DFT results

We ran PW6B95-D3(BJ)//ωB97X-D3(BJ) on the addition channel of the gas-phase WO2Cl2 + CH4 reaction leading to W(CH3O)(OH)Cl2 (remark: not checked against measurements; strong spin-orbit coupling is left out) and found that its enthalpy barrier at 298 K with respect to the free reactants on the singlet potential energy surface is 374.6 kJ mol⁻¹. We ran ωB97M-V//PBE0-D3(BJ) on the gas-phase reaction TiCl3(NEt2) → TiCl3(NHEt) + C2H4 (remark: not checked against measurements) and found that its single-step barrier height in enthalpy at 298 K is 293.6 kJ mol⁻¹, its ΔG‡ (298 K, 1 bar), one step is 292 kJ mol⁻¹, its ΔG‡ (500 K, 1 bar), one step is 290 kJ mol⁻¹ and its ΔG‡ (700 K, 1 bar), one step is 288 kJ mol⁻¹.